Computed values

Q: What does r2SCAN give for an O atom (bonded to 1 In and 2 Ga; 3.86 Å from the defect) at interstitial H (charge +1; as a hydroxyl; nearest metals Ga at 2.3 Å, Ga at 2.3 Å, Zn at 2.5 Å, In at 2.9 Å and In at 3.0 Å) in amorphous InGaZnO4 of low density (5.53 g/cm³) (remark: not checked against measurements; a learned potential made the glass; includes a lasting rearrangement of the glass; without the cell's charged background, about 0.2 eV higher per unit of positive charge; with the core hole its sign may differ)?
A: The O 1s BE shift (initial state only) vs. mean O BE of the defect-free film is 0.20 eV and the initial-state ΔBE(O 1s) vs. the same atom without the defect is 0.09 eV.